DFT results

When the splitting of surface-bound HCOOH into surface-bound COOH and H on the iridium (111) surface already carrying 1.9 ethylcyclopentadienyl ligands per square nanometer (supercell area of 1.61 nm²) is calculated with harmonic transition-state theory on optB88-vdW//rev-vdW-DF2 (remark: the same calculation in rev-vdW-DF2 missed its lab check on clean surfaces' barriers), the log10 of the forward rate constant in s⁻¹ (200 °C) is 5.0, the log10 of the forward rate constant in s⁻¹ (300 °C) is 6.0, the log10 of the forward rate constant in s⁻¹ (400 °C) is 6.6 and the log10 of the backward rate constant in s⁻¹ (300 °C, per site at unit coverages) is 2.0. When the reaction Ru(dmpd)2* → Ru(dmpd)* + dmpd* on Ru(0001) (dmpd: 2,4-dimethylpentadienyl) is calculated with harmonic transition-state theory on rev-vdW-DF2 (remark: this method missed its lab check on barriers; the path may rise further; only an estimate, as no saddle converged), the log10 of the forward rate constant in s⁻¹ (200 °C) is 9.8, the log10 of the forward rate constant in s⁻¹ (300 °C) is 10.3, the log10 of the forward rate constant in s⁻¹ (400 °C) is 10.5, the log10 of the backward rate constant in s⁻¹ (300 °C, per site at unit coverages) is -16.9 and the log10 of the reaction probability per collision from the gas (300 °C) is 0.0.